First-principles data

MoF4 adsorbed on Si-terminated tetragonal MoSi2(112) by rev-vdW-DF2 (remark: this method missed its lab check; some starts fell apart, so it may be short-lived) → adsorption energy (negative if bound) -2.98 eV, formation energy (against Mo(s), HF(g) and H2(g)) -2.61 eV
bare W(110) surface, (cyclopentadienyl)tris(dimethylamido)hafnium adsorbed on a full inhibitor layer of methanethiol (bound by MeSH → CH3S* + ½ H2; 8.1 per nm²), less one molecule per cell,, 1.48 nm² cell by r2SCAN+rVV10 (remark: the reference layer relaxed to a lower form) → shortest distance from the molecule's H to an inhibitor's S 2.82 Å, height of the precursor's Hf above the undisturbed layer's top heavy atom 4.1 Å, net Bader charge of the adsorbed molecule -0.01 e
an antiparallel bilayer of HfSe2 sliding from AbC AcB to AbC BaC stacking, at -4% biaxial strain, sites lettered from the bottom, anions in capitals by rev-vdW-DF2 (remark: not checked against measurements) → lattice constant (fixed at the lone layer's with this strain) 3.585 Å, 2D elastic constant C11 of one layer 82.9 N/m, 2D elastic constant C12 of one layer 21.7 N/m
pristine Cu(111), surface Cu atom (bonded to 9 Cu, and to Mo of the adsorbate; 0.2 Å below the adsorbate-free surface's top heavy atom) beside intact adsorbed MoO2Cl2, coverage 1.14 per nm² by r2SCAN+rVV10 (remark: partly dissociated, with a bond stretched by over 18%; at best metastable, as a reacted form is lower) → shortest bond length Cu-Cu 2.39 Å, longest bond length Cu-Cu 2.65 Å, bond length Cu-Mo (to the adsorbate) 2.46 Å
alpha-cristobalite SiO2 (101) surface carrying 4.9 × 10¹⁴ NH2/cm², band of the N-C stretch of CH2 bonded to C and N (mixed with the N-C stretch of CH3 bonded to N; skeletal bend at Hf bonded to five N; 2 modes per cell) at the reacting site after the step N-H* + Hf(NEtMe)4 → N-Hf(NEtMe)3* + HNEtMe, 1.6 nm² cell by rev-vdW-DF2 (remark: not checked against measurements; one of several forms of this termination; the product may have lower forms) → infrared intensity (per cell, field normal to the surface) 34 km/mol
arsenic selenide (As2Se3) (space group C2/m, #12), W_As defect, on the 4i site with 6 Se neighbours at a mean 2.68 Å by DD-RSH-CAM → distance from the W atom to its nearest neighbour, Se (charge +3) 2.33 Å, displacement of the W atom from the lattice site (charge +3) 0.02 Å, distance from the W atom to its nearest neighbour, Se (charge +1) 2.53 Å, displacement of the W atom from the lattice site (charge +1) 0.15 Å, distance from the W atom to its nearest neighbour, As (charge -1) 2.60 Å, displacement of the W atom from the lattice site (charge -1) 0.56 Å
gaseous BH(AsH3)⁻, doublet, rearranged, anion of: (arsine)hydridoboron by ωB97X-D3(BJ) → shortest B-H distance 1.208 Å, B-As distance 2.029 Å
isolated neutral Cr–Te diatomic system, lowest electronic state found, spin-unrestricted by scalar-relativistic r2SCAN → expectation value of S² (0.3 Å apart) 1.00, expectation value of S² (0.35 Å apart) 1.00, expectation value of S² (0.4 Å apart) 2.01, expectation value of S² (0.45 Å apart) 6.01, expectation value of S² (0.5 Å apart) 2.01, expectation value of S² (0.6 Å apart) 2.01